Computed values

Formula & Space group & Case & Method & Remark & Result \\
\hline
hexagonal CaNi$_{3}$Al$_{2}$ & P6/mmm, No. 191 & neutral vacancy on the calcium sublattice (VCa), 36-atom cell, from the pure elements & SevenNet-0 (machine-learned potential) & - & ΔE$_{f}$ 1.9 eV \\
monoclinic TiV$_{6}$Mn$_{2}$ & C2/m, No. 12 & - & LDA & doubtful: it includes the strain energy of another functional's geometry & formation energy from the elements -0.1 eV/atom \\
CrB-type HfAl & - & (110) surface, 6.2 Å film & vdW-DF-cx & - & DOS near E$_{F}$ (about ±0.2 eV) 1.243 states/eV per atom \\
cubic BaSrAgBi & F$\bar{4}$3m, No. 216 & (110) surface, 8.6 Å film & HSE & - & E$_{vac}$ − E$_{VBM}$ 3.0 eV \\